Computed values

When one N atom on suspended monolayer graphene with a mono-H-terminated V6 vacancy (6 terminated rim atoms) is calculated with r2SCAN+rVV10 (remark: not checked against measurements), the further energy gain over its best ordinary site (at a site where it displaces an atom of the sheet, at coarser settings) is 2.16 eV. We ran rev-vdW-DF2 on the reaction Ir(hfac)(CO)2* → Ir(hfac)(CO)* + CO* on Ir(100) (hfac: hexafluoroacetylacetonate) (remark: this method puts whole depositions too far uphill; a bond is so stretched that an adsorbate may be little more than its pieces) and found that its reaction energy at infinite separation of the adsorbed species is -0.83 eV. When the adsorbed product of the step O-H* + SiH3(NiPr2) → O-SiH3* + HNiPr2 on hydroxylated anatase TiO$_2$ (001) facet with 4.7 singly coordinated OH groups per nm² (0.78 nm⁻² coverage) is calculated with r2SCAN on r2SCAN+rVV10 geometries (remark: the real surface's full reconstruction is left out; the product may have lower forms), the adsorption-induced vacuum level shift ΔE$_{vac}$ (relative to the surface without adsorbate) is 0.02 eV. We ran DD-RSH-CAM + a hydrogenic model with r2SCAN's band mass on an interstitial lithium atom (Li$_{\mathrm{i}}$) in hexagonal indium(III) nitride (remark: an unsure finite-size correction; a lower state may be missing; this method missed its lab check) and found that its charge-state transition level (+/0) referenced to the VBM is 0.68 eV and its charge-state transition level (+/0) under the CBM is 0.00 eV. When magnesium replacing gallium next to hafnium replacing gallium (MgGa–HfGa) in beta-gallia (C2/m, no. 12) (Ga site (6 × O, 1.94–2.07 Å), q = 0) is calculated with r²SCAN, the QTAIM charge of a single O atom 3.3 Å away from the defect centre is -1.35 e, the mean Bader charge on 2 O atoms at 3.4 Å from the defect centre is -1.33 e, the QTAIM charge of a single O atom 3.5 Å away from the defect centre is -1.34 e, the QTAIM charge of a single Ga atom 4.0 Å away from the defect centre is 2.00 e, the QTAIM charge of a single Ga atom 4.2 Å away from the defect centre is 1.90 e and the QTAIM charge of a single Ga atom 4.5 Å away from the defect centre is 2.00 e. When one impact of a neutral 5 eV F atom on silicon (100) (clean p(2×2) buckled-dimer starting surface, added fluorine coverage 13.5 nm⁻²) (impinging along the normal, aimed 0.1 Å from the highest Si, with the line 1.30 Å from an F atom 0.8 Å over the top and 1.50 Å from an F atom 0.6 Å over the top, surface at 0 K) is calculated with r²SCAN (remark: not checked against measurements; one trajectory, not a mean), the post-impact energy change, relaxed slab holding the F plus departed species at rest, referenced to the pristine slab plus free projectile is -3.61 eV. When Ta on Ga's site in zinc-blende GaAs (F-43m) (charge +1, 1 unpaired electron, no free-carrier scattering, 1e20 defects/cm³) is calculated with r2SCAN + T-matrix and Boltzmann transport (remark: this method missed its lab check on dopants that give free carriers; the defect's scattering is probably a little low; leaves out scattering by the defect's spin or reorientation; the force constants are rough; sensitive to a small gap between the defect's levels), the lattice thermal conductivity at 300 K with defect scattering from force-constant changes only is 22.5 W/m·K. When an O atom (bonded to 1 Ga and 2 Zn; 1.60 Å from the defect) at interstitial H (charge -1; as a hydroxyl; nearest metals Zn at 2.4 Å, Zn at 2.4 Å, Zn at 2.5 Å, Zn at 2.6 Å and Ga at 2.7 Å) in amorphous Ga-Zn-O with Ga:Zn = 1:1 is calculated with LAK on r2SCAN geometries (remark: such values missed their lab check; a learned potential made the glass; metals trap two of the electrons; includes a lasting rearrangement of the glass), the NQCC C_Q for ¹⁷O is 2.63 MHz. We ran r²SCAN on an O atom (bonded to 1 Ga and 3 Zn at 1.89 to 2.11 Å) in amorphous Ga-Zn-O with Ga:Zn = 1:5 (defect-free, melt-quenched sample 3) (remark: such values missed their lab check; a learned potential made the glass) and found that its NQCC C_Q for ¹⁷O is -2.78 MHz and its asymmetry parameter η of the electric field gradient tensor is 0.62. When an O atom (bonded to 4 In; 3.77 Å from the defect) at interstitial H (charge +1; as a hydroxyl; nearest metals Ga at 2.4 Å, In at 2.8 Å, Ga at 2.8 Å, In at 3.0 Å and Ga at 3.1 Å) in amorphous In-Ga-O with In:Ga = 1:2 is calculated with r²SCAN (remark: not checked against measurements; a learned potential made the glass; without the cell's charged background, about 0.2 eV higher per unit of positive charge; with the core hole its sign may differ), the initial-state chemical shift of the O 1s binding energy from its mean in the defect-free film is 0.37 eV and the O 1s binding energy shift in the initial-state approximation, relative to the same atom without the defect is 0.01 eV. When an interstitial nitrogen atom (N$_{\mathrm{i}}$) in m-zirconium oxide (overall spin moment 1 μB when the defect charge is 0, 0 μB when it is -1, metastable arrangement when it is 0) is calculated with DD-r2SCAN (remark: one charge is never the lowest (negative U); the host also self-traps holes; from an extrapolated curve; such barriers missed their lab check, and real ones can be far lower), the classical hole-capture energy barrier from the crossing of the configuration-coordinate curves, initial charge -1 is 0.43 eV. We ran HSE on Al on Sn's site next to Nb on Sn's site in rutile SnO2 (P42/mnm) (charge +1, spin 1/2, about Cs symmetry, nucleus: Nb with 6 O at 1.89 to 2.08 Å, part of the defect, 4.69 Å from the atom with the most spin) (remark: not checked against measurements) and found that its ⁹³Nb NQCC is -64.4 MHz and its η$_Q$ is 0.81. When vacant Ga site near the interface of pseudomorphic Al$_{0.25}$Ga$_{0.75}$N on GaN(0001) (3.5 Å into the Al0.25Ga0.75N from interface 2, the N face, (000-1), of GaN against Al0.25Ga0.75N, at a site bonded to 4 N, Fermi level at the VBM of GaN, against α-Ga) is calculated with HISS (remark: one site in one model; a hybrid's energy for a metal is a doubtful reference; not checked against measurements), the defect formation energy in charge state 0 is 8.12 eV, the defect formation energy in charge state -1 is 9.73 eV, the defect formation energy in charge state -2 is 11.85 eV and the defect formation energy in charge state -3 is 14.44 eV. When Ga on Al's site next to interstitial H in θ-Al2O3 (C2/m) (charge 0, spin 1/2, on the Al site with 4 O at a mean 1.77 Å, about C1 symmetry, nucleus: O with 1 Ga at 1.89 Å and 3 Al at 1.93 to 1.98 Å, 2.28 Å from the atom with the most spin) is calculated with DD-PBE0 on HSE06 geometries (remark: this charge is never the stable one), the isotropic ¹⁷O HFCC is -32.7 MHz, the ¹⁷O dipolar hyperfine coupling T (A∥ = a$_{iso}$ + 2T) is -6.45 MHz, the C$_Q$(¹⁷O) is -2.24 MHz and the N↑ − N↓ in the atom's Voronoi cell is 0.036 electrons. When a short-circuited capacitor of tetragonal P4mm PbTiO$_3$(001) with Ru-terminated RuAl(001) electrodes (16 cation planes thick, ending in TiO2 below and PbO above, CsCl-type RuAl strained to fit the film, abrupt single-domain model, at the top electrode) is calculated with LDA on r2SCAN+rVV10 geometries (remark: the same calculation in r2SCAN+rVV10 missed its lab check; the electrode is strained by up to 8.0%; carriers spilled into the film in r2SCAN+rVV10, so barriers and fields reflect a pinned band edge, not the interface; includes any change in the interface's bonding), the electron barrier change ΔΦ$_n$ upon polarization switching (away from the electrode minus toward it) is -0.09 eV. When gaseous RhCp(CO)(thf) (name: carbonyl(cyclopentadienyl)(tetrahydrofuran)rhodium) is calculated with ωB97M-V without VV10//ωB97X-D3(BJ), the permanent dipole moment is 4.31 D. When C-substituted AlSb (F-43m, Sb-site dopant fraction 6.25%, dopant concentration 1.1×10²¹ cm⁻³) (neutral dopants in a periodic supercell, lattice constants fixed at the undoped r2SCAN+rVV10 values, without SOC) is calculated with TASK on r2SCAN geometries (remark: not checked against measurements), the energy shift on doping of the lowest component of the split conduction band minimum is -0.053 eV, the unfolding weight of the lowest-energy CBM sublevel is 80 %, the doping-induced shift of the second-lowest level of the split conduction band edge is 0.490 eV and the spectral weight of the second-lowest level formed by splitting of the conduction band edge E$_c$ is 9 %. We ran r2SCAN+rVV10 on antipolar o-Hf$_{0.5}$Zr$_{0.5}$O$_2$ (Pbca) with 6.25% of cation sites occupied by Mg and 12.5% by Ta (zero stress, one Hf$_{13}$Zr$_{13}$Ta$_4$Mg$_2$O$_{64}$ special quasirandom structure (SQS)) and found that its volume per cation site is 32.79 Å^3. When the reaction Ru(C6H6)(chd)* → Ru(chd)* + C6H6* on Al-terminated RuAl(100) precovered with 4.3 C2H5 per nm² (1.61 nm² cell, chd: 1,3-cyclohexadiene) is calculated with RPBE//rev-vdW-DF2 (remark: the barrier may be too high, as the path starts above the reactants' lowest state; the saddle has no imaginary mode on a rigid slab; the reactant is unbound in this method, so this means little), the activation energy (E$_a$) relative to the adsorbed reactant state is 2.84 eV. When interstitial H near the interfaces of ZrO$_2$ on an interfacial SiO$_2$ layer on Si(001) (0.3 Å on the a-SiO$_2$ side of interface 4, the lower (001) face of Si, +1 state bonded to 1 O, -1 state bonded to 1 Si) is calculated with r²SCAN (remark: one site in one model; its depth differs with its charge; the same calculation in HSE06 missed its lab check), the effective Hubbard correlation energy U of the defect at charge 0 is -1.19 eV. We ran LAK on r2SCAN geometries on an O atom (bonded to 2 In and 2 Zn; 2.93 Å from the defect) at an O vacancy holding two H (charge +2; as one H on metal and a hydroxyl; the missing O was bonded to 4 In; nearest metals In at 2.1 Å, In at 2.3 Å, In at 2.3 Å, In at 2.7 Å and Zn at 3.7 Å) in amorphous In-Zn-O with In:Zn = 2:1 (remark: such values missed their lab check; a learned potential made the glass) and found that its NQCC C_Q for ¹⁷O is 3.87 MHz. We ran r2SCAN with half a core hole on an O atom (neighbours Zn at 1.98 Å (which has 4 O), Zn at 2.00 Å (4 O), In at 2.15 Å (5 O), In at 2.25 Å (6 O); 2.56 Å from the defect) at an O vacancy (charge 0; the missing O was bonded to 1 In and 2 Zn; nearest metals Zn at 1.6 Å, Zn at 1.6 Å, In at 2.1 Å, Zn at 2.8 Å and In at 3.0 Å) in amorphous oxide with a metal composition of In:Ga:Zn = 1:1:2 (remark: such values missed their lab check; a learned potential made the glass) and found that its O K-edge absorption onset shift relative to the same atom without the defect is -0.88 eV and its shift in the center of gravity of the O K-edge absorption relative to the same atom without the defect is -0.27 eV. When an O atom (neighbours Ga at 1.81 Å (which has 4 O), In at 2.07 Å (5 O), In at 2.13 Å (6 O); 3.73 Å from the defect) at an O vacancy (charge 0; the missing O was bonded to 2 In, 1 Ga and 1 Zn; nearest metals Ga at 1.5 Å, In at 2.1 Å, In at 2.6 Å, Zn at 2.9 Å and Zn at 3.0 Å) in amorphous oxide with a metal composition of In:Ga:Zn = 3:2:1 is calculated with HSE06 ΔSCF on r2SCAN geometries (remark: not checked against measurements; a learned potential made the glass), the E$_B$(O 1s) − ⟨E$_B$(O 1s, defect-free film)⟩ is -0.17 eV. We ran HSE06 ΔSCF on r2SCAN+rVV10 geometries on a Cl atom (in ClP; bonded to P) of the adsorbed product of the step O-H* + O-PCl2* → (O)2PCl* + HCl (earlier: PCl3 binds at O-H and loses Cl as HCl) on amorphous SiO$_2$ bearing 4.1 OH groups per square nanometer (0.69 nm⁻² coverage) (remark: its lab check passed, but had no case like this; one small patch, and a learned potential made the glass; the surface is metastable, as it has a lower form; the product may have lower forms) and found that its Cl 2p3/2 binding energy (referenced to the vacuum level of the adsorbate-free surface, calibrated to one measured line) is 205.38 eV.